{"compound": "ordered Cs2Ge0.5Si0.5As2", "space_group": "I222, no. 23", "system": "gap: HSE06, wavelength: 589, thickness: 500", "method": "an independent-particle absorption spectrum (r²SCAN, shifted to HSE06's gap)", "computed height of the onset of absorption above the band gap [eV]": 0.55, "refractive index at 589 nm": 2.98, "birefringence at 589 nm": 0.718}
{"compound": "Ga5O6N", "space_group": "C2/m, no. 12", "system": "gap: G0W0, wavelength: 589, thickness: 500", "method": "an independent-particle absorption spectrum (r²SCAN+rVV10, shifted to G0W0's gap)", "computed height of the onset of absorption above the band gap [eV]": 0.13, "refractive index at 589 nm": 1.91, "birefringence at 589 nm": 0.026}
{"compound": "Cd27Be6Ga2S35", "space_group": "P1, no. 1", "system": "gap: own, wavelength: 589, thickness: 500", "method": "r2SCAN", "computed height of the onset of absorption above the band gap [eV]": 0.18, "computed Kane energy of the transition across the least direct gap [eV]": 0.13, "refractive index at 589 nm": 2.47, "birefringence at 589 nm": 0.024}
{"compound": "SrPbTe2", "space_group": "I41/amd, no. 141", "system": "gap: HSE06, wavelength: 589, thickness: 500", "method": "an independent-particle absorption spectrum (r²SCAN+rVV10, shifted to HSE06's gap)", "computed height of the onset of absorption above the band gap [eV]": 0.03, "refractive index at 589 nm": 5.23, "birefringence at 589 nm": 2.312}
{"compound": "LiBC", "space_group": "P63/mmc", "system": "gap: HSE06, wavelength: 589, thickness: 500", "method": "an independent-particle absorption spectrum (r²SCAN, shifted to HSE06's gap)", "computed height of the onset of absorption above the band gap [eV]": 0.33, "refractive index at 589 nm": 4.96, "birefringence at 589 nm": 1.567}
{"compound": "ordered In1.5Al0.5O3", "space_group": "R-3, no. 148", "system": "gap: HSE06, wavelength: 589, thickness: 500", "method": "an independent-particle absorption spectrum (r²SCAN, shifted to HSE06's gap)", "computed height of the onset of absorption above the band gap [eV]": 0.54, "refractive index at 589 nm": 1.97, "birefringence at 589 nm": 0.016}
{"compound": "Al15Ti8IrO40", "space_group": "P1, no. 1", "system": "gap: HSE06, wavelength: 589, thickness: 500", "method": "an independent-particle absorption spectrum (r²SCAN, shifted to HSE06's gap)", "computed height of the onset of absorption above the band gap [eV]": 0.10, "refractive index at 589 nm": 2.03, "birefringence at 589 nm": 0.149}
{"compound": "cubic pyrochlore scandium pyrogermanate", "system": "gap: HSE06, wavelength: 589, thickness: 500", "experiment": "Sc2Ge2O7 (C2/m): refractive index = 1.847", "method": "an independent-particle absorption spectrum (r²SCAN, shifted to HSE06's gap)", "computed height of the onset of absorption above the band gap [eV]": 0.11, "refractive index at 589 nm": 2.02, "birefringence at 589 nm": 0.000}
{"compound": "ordered ZnPdW1.5Mo0.5S8", "space_group": "Cmm2, no. 35", "system": "gap: G0W0, wavelength: 589, thickness: 500", "method": "an independent-particle absorption spectrum (r²SCAN+rVV10, shifted to G0W0's gap)", "computed height of the onset of absorption above the band gap [eV]": 0.53, "refractive index at 589 nm": 2.57, "birefringence at 589 nm": 0.469}
{"compound": "Li2TlCa4InO8", "space_group": "I4mm, no. 107", "system": "gap: HSE06, wavelength: 589, thickness: 500", "method": "an independent-particle absorption spectrum (r²SCAN+rVV10, shifted to HSE06's gap)", "computed height of the onset of absorption above the band gap [eV]": 0.53, "refractive index at 589 nm": 2.28, "birefringence at 589 nm": 0.153}
{"compound": "ordered YW0.125Mo0.875O3", "space_group": "P1, no. 1", "system": "gap: HSE06, wavelength: 589, thickness: 500", "method": "an independent-particle absorption spectrum (r²SCAN+U, shifted to HSE06's gap)", "computed height of the onset of absorption above the band gap [eV]": 0.32, "refractive index at 589 nm": 2.42, "birefringence at 589 nm": 0.122}
{"compound": "LiCd2Zn2AlS6", "space_group": "P1", "system": "gap: HSE06, wavelength: 589, thickness: 500", "method": "an independent-particle absorption spectrum (r²SCAN, shifted to HSE06's gap)", "computed height of the onset of absorption above the band gap [eV]": 0.05, "refractive index at 589 nm": 2.29, "birefringence at 589 nm": 0.028}